Calculated properties

compound, system, method, remark, result
gaseous Se(NH2)2, name: diamidoselenium, G0W0@ωB97X-D3(BJ)//ωB97X-D3(BJ), -, "binding energy of occupied level 7 (counted from the highest, with levels of like energy grouped) 17.2 eV"
gaseous In(EtCp)Me, name: (ethylcyclopentadienyl)(methyl)indium, G0W0@ωB97X-D3(BJ)//ωB97X-D3(BJ), not checked against measurements, "binding energy of occupied level 7 (counted from the highest, with levels of like energy grouped) 12.0 eV; binding energy of occupied level 8 (counted from the highest, with levels of like energy grouped) 12.7 eV; binding energy of occupied level 9 (counted from the highest, with levels of like energy grouped) 13.1 eV; binding energy of occupied level 10 (counted from the highest, with levels of like energy grouped) 13.2 eV; binding energy of occupied level 11 (counted from the highest, with levels of like energy grouped) 13.8 eV; binding energy of occupied level 12 (counted from the highest, with levels of like energy grouped) 14.5 eV"